DFT results

Formula & System & Method & Result \\
\hline
the second transition state in the aqueous cleavage of the Si-N bond of SiH(OH)2-NHSiH3 (a cluster model of silicon nitride) by HF with HCl & 3 further explicit waters, etchant at 1 mol/L, its parts already together, associative path; at this point: Si-N breaks & ωB97M-V/SMD//B3LYP-D4 & Si-N WBO (bond to leaving group) 0.05; intrinsic atomic orbital (IAO) charge on the Si center 1.74 e; IAO charge on the leaving N -1.03 e \\
fifth transition state in the aqueous cleavage of the Si-N bond of Si(NHSiH3)F2-NHSiH3 (a cluster model of silicon nitride) by two HF & 3 further explicit waters, etchant at 1 mol/L, its parts already together, associative path; at this point: 2 H transfers & ωB97M-V/SMD//B3LYP-D4 & Si-N WBO (bond to leaving group) 0.46; intrinsic atomic orbital (IAO) charge on the Si center 1.91 e; IAO charge on the leaving N -0.92 e \\
the fourth transition state in the aqueous cleavage of the Si-N bond of Si(NH2)2F-N(SiH3)2 (a cluster model of silicon nitride) by H3PO4 with H3O⁺ & 3 further explicit waters, etchant at 1 mol/L, its parts already together, associative path; at this point: H transfer & ωB97M-V/SMD//B3LYP-D4 & Si-N WBO (bond to leaving group) 0.63; intrinsic atomic orbital (IAO) charge on the Si center 1.79 e; IAO charge on the leaving N -1.32 e \\
INT2 for cleavage of the Si-N bond of the SiCN model cluster SiF$_3$-N(CH$_3$)SiH$_3$ by F⁻ in aqueous solution & 3 further explicit waters, etchant at 1 mol/L, associative path; at this point: adduct & ωB97M-V/SMD//B3LYP-D4 & Si-N WBO (bond to leaving group) 0.63; intrinsic atomic orbital (IAO) charge on the Si center 1.93 e; IAO charge on the leaving N -1.03 e; Si-O WBO (newly formed bond) 0.34 \\
fourth intermediate in the aqueous cleavage of the Si-N bond of Si(NHSiH3)2(NH2)-NHSiH3 (a cluster model of silicon nitride) by HF2⁻ & 3 further explicit waters, etchant at 1 mol/L, associative path; at this point: adduct & ωB97M-V/SMD//B3LYP-D4 & Si-N WBO (bond to leaving group) 0.41; intrinsic atomic orbital (IAO) charge on the Si center 1.74 e; IAO charge on the leaving N -0.95 e; Si-F WBO (newly formed bond) 0.45 \\
fifth intermediate in the aqueous cleavage of the Si-N bond of Si(NH2)2(OH)-NHSiH3 (a cluster model of silicon nitride) by acid hydrolysis with H3O⁺ & 6 further explicit waters, etchant at 1 mol/L, associative path; at this point: adduct & ωB97M-V/SMD//B3LYP-D4 & Si-N WBO (bond to leaving group) 0.53; intrinsic atomic orbital (IAO) charge on the Si center 1.77 e; IAO charge on the leaving N -0.98 e \\
TS3 for Si–N bond cleavage in SiF$_3$-NHCH$_3$ (SiCN cluster model) by aqueous HF$_2$⁻ & 3 further explicit waters, etchant at 1 mol/L, associative path; at this point: Si-F forms & ωB97M-V/SMD//B3LYP-D4 & Si-N WBO (bond to leaving group) 0.48; intrinsic atomic orbital (IAO) charge on the Si center 2.05 e; IAO charge on the leaving N -0.64 e; forming-bond Si–F Wiberg index 0.04 \\
the second intermediate in the aqueous cleavage of the Si-N bond of SiF3-N(SiH3)2 (a cluster model of silicon nitride) by water & 4 further explicit waters, in pure water, associative path; at this point: adduct & ωB97M-V/SMD//B3LYP-D4 & Si-N WBO (bond to leaving group) 0.73; intrinsic atomic orbital (IAO) charge on the Si center 1.94 e; IAO charge on the leaving N -1.33 e; Si-O WBO (newly formed bond) 0.69 \\
intermediate in the aqueous cleavage of the Si-N bond of Si(CH2SiH3)(OH)2-NHSiH3 (a cluster model of SiCN) by HF with HCl & 3 further explicit waters, etchant at 1 mol/L, its parts already together, associative path; at this point: adduct & ωB97M-V/SMD//B3LYP-D4 & Si-N WBO (bond to leaving group) 0.36; intrinsic atomic orbital (IAO) charge on the Si center 1.80 e; IAO charge on the leaving N -0.95 e; Si-F WBO (newly formed bond) 0.51 \\
second intermediate in the aqueous cleavage of the Si-N bond of Si(NH2)2-NH in the ring Si(NH2)2NH(SiH2NH)3 (a cluster model of silicon nitride) by HF2⁻ & 3 further explicit waters, etchant at 1 mol/L, associative path; at this point: adduct & ωB97M-V/SMD//B3LYP-D4 & Si-N WBO (bond to leaving group) 0.37; intrinsic atomic orbital (IAO) charge on the Si center 1.76 e; IAO charge on the leaving N -0.96 e; Si-F WBO (newly formed bond) 0.48 \\
the first transition state in the aqueous cleavage of the Si-N bond of Si(OH)3-NH2 (a cluster model of silicon nitride) by HF & no further explicit waters, etchant at 1 mol/L, associative path; at this point: Si-F forms & ωB97M-V/SMD//B3LYP-D4 & Si-N WBO (bond to leaving group) 0.53; intrinsic atomic orbital (IAO) charge on the Si center 1.95 e; IAO charge on the leaving N -0.81 e; forming-bond Si–F Wiberg index 0.12 \\
second intermediate in the aqueous cleavage of the Si-N bond of Si(NH2)(OH)2-NHSiH3 (a cluster model of silicon nitride) by HF with HCl & 3 further explicit waters, etchant at 1 mol/L, its parts already together, associative path; at this point: adduct & ωB97M-V/SMD//B3LYP-D4 & Si-N WBO (bond to leaving group) 0.47; intrinsic atomic orbital (IAO) charge on the Si center 1.89 e; IAO charge on the leaving N -0.94 e; Si-F WBO (newly formed bond) 0.56 \\
fourth intermediate in the aqueous cleavage of the Si-N bond of Si(NH2)2(OH)-N(SiH3)2 (a cluster model of silicon nitride) by H2F3⁻ & 3 further explicit waters, etchant at 1 mol/L, associative path; at this point: adduct & ωB97M-V/SMD//B3LYP-D4 & Si-N WBO (bond to leaving group) 0.43; intrinsic atomic orbital (IAO) charge on the Si center 1.84 e; IAO charge on the leaving N -1.13 e \\
third TS of aqueous Si–N bond scission by H$_3$PO$_4$ in Si(NHSiH$_3$)(NH$_2$)$_2$-NH$_2$ (a molecular model of silicon nitride) & 3 further explicit waters, etchant at 1 mol/L, associative path; at this point: H transfer & ωB97M-V/SMD//B3LYP-D4 & Si-N WBO (bond to leaving group) 0.64; IAO charge on the leaving N -0.90 e \\
third intermediate in the aqueous cleavage of the Si-N bond of Si(OSiH3)(NH2)2-NHSiH3 (a cluster model of silicon oxynitride) by H3PO4 with H3O⁺ & 3 further explicit waters, etchant at 1 mol/L, its parts already together, associative path; at this point: adduct & ωB97M-V/SMD//B3LYP-D4 & Si-N WBO (bond to leaving group) 0.68; intrinsic atomic orbital (IAO) charge on the Si center 1.74 e; IAO charge on the leaving N -1.19 e \\
fifth intermediate in the aqueous cleavage of the Si-N bond of Si(NHSiH3)(NH2)2-NHSiH3 (a cluster model of silicon nitride) by water & 3 further explicit waters, in pure water, associative path; at this point: adduct & ωB97M-V/SMD//B3LYP-D4 & Si-N WBO (bond to leaving group) 0.34; intrinsic atomic orbital (IAO) charge on the Si center 1.72 e; IAO charge on the leaving N -0.94 e; Si-O WBO (newly formed bond) 0.88 \\
the third transition state in the aqueous cleavage of the Si-N bond of SiCl(OH)2-NHSiH3 (a cluster model of nitride with leftover Cl) by H2F3⁻ & 3 further explicit waters, etchant at 1 mol/L, associative path; at this point: Si-N breaks & ωB97M-V/SMD//B3LYP-D4 & Si-N WBO (bond to leaving group) 0.20; intrinsic atomic orbital (IAO) charge on the Si center 1.79 e; IAO charge on the leaving N -0.98 e \\
the first intermediate in the aqueous cleavage of the Si-N bond of Si(OH)3-NHSi(NH2)3 (a cluster model of silicon nitride) by acid hydrolysis with H3O⁺ & 3 further explicit waters, etchant at 1 mol/L, associative path; at this point: adduct & ωB97M-V/SMD//B3LYP-D4 & Si-N WBO (bond to leaving group) 0.42; intrinsic atomic orbital (IAO) charge on the Si center 1.86 e; IAO charge on the leaving N -0.95 e \\
transition state 3 for aqueous-phase rupture of the Si–N bond by HF$_2$⁻ in a Si(NH$_2$)$_2$(OH)-NHSiH$_3$ cluster representing silicon nitride & 1 further explicit water, etchant at 1 mol/L, associative path; at this point: H transfer & ωB97M-V/SMD//B3LYP-D4 & Si-N WBO (bond to leaving group) 0.54; intrinsic atomic orbital (IAO) charge on the Si center 1.77 e; IAO charge on the leaving N -1.05 e \\
the first intermediate in the aqueous cleavage of the Si-N bond of SiF3-NHSiH3 (a cluster model of silicon nitride) by water & 2 further explicit waters, in pure water, associative path; at this point: adduct & ωB97M-V/SMD//B3LYP-D4 & Si-N WBO (bond to leaving group) 0.79; intrinsic atomic orbital (IAO) charge on the Si center 1.98 e; IAO charge on the leaving N -1.20 e; Si-O WBO (newly formed bond) 0.54 \\
fourth intermediate in the aqueous cleavage of the Si-N bond of SiF3-NHSi(NH2)3 (a cluster model of silicon nitride) by HF with H3O⁺ & 3 further explicit waters, etchant at 1 mol/L, its parts already together, associative path; at this point: adduct & ωB97M-V/SMD//B3LYP-D4 & Si-N WBO (bond to leaving group) 0.39; intrinsic atomic orbital (IAO) charge on the Si center 1.97 e; IAO charge on the leaving N -0.96 e; Si-O WBO (newly formed bond) 0.52 \\
Si(NH$_2$)$_3$-NH$_2$ cluster (model of silicon nitride) at the second transition state of aqueous Si-N cleavage by F⁻ & 3 further explicit waters, etchant at 1 mol/L, associative path; at this point: H transfer & ωB97M-V/SMD//B3LYP-D4 & Si-N WBO (bond to leaving group) 0.72; IAO charge on the leaving N -1.02 e \\
aqueous HF$_2$⁻ + SiF$_3$-NHSiH$_3$ (nitride cluster model), fourth transition state of Si-N bond cleavage & 4 further explicit waters, etchant at 1 mol/L, associative path; at this point: Si-N breaks and H transfer & ωB97M-V/SMD//B3LYP-D4 & Si-N WBO (bond to leaving group) 0.04; intrinsic atomic orbital (IAO) charge on the Si center 2.04 e; IAO charge on the leaving N -1.02 e \\
third TS of aqueous Si–N bond scission by HF in SiF$_3$-NHSiH$_3$ (a molecular model of silicon nitride) & 6 further explicit waters, etchant at 1 mol/L, associative path; at this point: Si-O forms & ωB97M-V/SMD//B3LYP-D4 & Si-N WBO (bond to leaving group) 0.56; intrinsic atomic orbital (IAO) charge on the Si center 2.03 e; IAO charge on the leaving N -0.97 e \\
second transition state in the aqueous cleavage of the Si-N bond of Si(OSiH3)3-NHSiH3 (a cluster model of silicon oxynitride) by two HF & 3 further explicit waters, etchant at 1 mol/L, its parts already together, associative path; at this point: Si-N breaks & ωB97M-V/SMD//B3LYP-D4 & Si-N WBO (bond to leaving group) 0.18; intrinsic atomic orbital (IAO) charge on the Si center 1.94 e; IAO charge on the leaving N -0.98 e \\
initial intermediate of water attack, assisted by H$_3$PO$_4$, on the Si-N bond in SiF$_3$-NHBH$_2$, a cluster model for SiBN, in aqueous solution & 3 further explicit waters, etchant at 1 mol/L, associative path; at this point: adduct & ωB97M-V/SMD//B3LYP-D4 & Si-N WBO (bond to leaving group) 0.70; intrinsic atomic orbital (IAO) charge on the Si center 2.00 e; IAO charge on the leaving N -0.97 e; Si-O WBO (newly formed bond) 0.55 \\
third transition state for Si–N bond cleavage in SiF$_3$-NHBH$_2$ (SiBN cluster model) by HF in water & 3 further explicit waters, etchant at 1 mol/L, associative path; at this point: Si-N breaks & ωB97M-V/SMD//B3LYP-D4 & Si-N WBO (bond to leaving group) 0.17; intrinsic atomic orbital (IAO) charge on the Si center 2.15 e; IAO charge on the leaving N -0.81 e \\